First-principles data

Compound, Symmetry, Case, Functional, Result
Sc2AlGaO6, R3, -, MACE-MPA-0 (machine-learned potential), mean atomic volume 10.5 Å3/atom
BaSrHfSnO6, R-3m, 2 + 2 superlattice, DFT-r2SCAN, effective mass of electrons 0.40 m₀
ZrSnSe2S2, Cm, 1 + 1 superlattice, DFT (LDA), mean atomic volume 23.0 Å3/atom
MgInH3, Pm-3m, -, DFT-PBE, formation energy 0.12 eV/atom
ZrNbCN, P4mm, 4/4 superlattice, DFT-PBEsol, density ρ 7.592 g/cm³; mean NN distance 2.213 Å; lattice parameter a 3.190 Å; c lattice constant 18.07 Å; average distance d_avg from Zr to the 6 nearest atoms 2.274 Å; average distance d_avg from Nb to the 6 nearest atoms 2.240 Å
TaSe2, -, isolated sheet, PBE+D3(BJ), density of states N(E) averaged over approximately E_F ± 0.2 eV 0.802 states/eV per atom
WTe2, -, "isolated sheet, two monolayers stacked with a 180° twist, tellurium above tungsten", rev-vdW-DF2, EA 3.85 eV
TaS2, -, "sheet, two layers, turned 180°, S over a hollow", DFT-r2SCAN, vacuum work function 6.08 eV